Computed values

compound & system & functional & remark & contribution of the assigned motion to the band [%] \\
\hline
a-SiO2 terminated by OH at an areal density of 4.1 nm⁻² & band of the rock of CH2 bonded to C and N (the lower in wavenumber of 2 such; 2 modes per cell) at the reacting site after the step O-H* + SiMe3(NC4H8) → O-SiMe2(NC4H8)* + CH4, computational cell 1.5 nm² in area & r2SCAN+rVV10 & one small patch, and a learned potential made the glass; the product may have lower forms & 28 \\
clean Si(001)-(2×1) surface & band of the bend of SiH bonded to C and two Si (mixed with the C-Si stretch of SiH bonded to C and two Cl; skeletal bend at C bonded to four Si; the higher in wavenumber of 2 such; one mode per cell) at the reacting site after the step SiH2Cl2(g) → SiHCl2* + H* (at the two atoms of one dimer (bare Si and bare C)), computational cell 2.4 nm² in area & r2SCAN+rVV10 & the product may have lower forms & 50 \\
bare Mo(110) & band of the skeletal bend at CH bonded to two C and Ru (mixed with the bend of CH bonded to two C and Ru; skeletal bend at Ru bonded to five C and four Mo; the higher in wavenumber of 2 such; 2 modes per cell) at the reacting site after the step RuCp2 → Ru(C5H5)* + C5H5*, 1.1 nm² cell & r2SCAN+rVV10 & the product may have lower forms & 55 \\
bare Ru(0001) surface & band of the bend of CH bonded to two C and Ru (mixed with the C-C stretch of CH bonded to two C and Ru; the 4th highest in wavenumber of 6 such; one mode per cell) at the reacting site before the step C5H5* → C5H4* + H* (earlier: Cp is adsorbed alone), computational cell 1.0 nm² in area & r2SCAN+rVV10 & - & 44 \\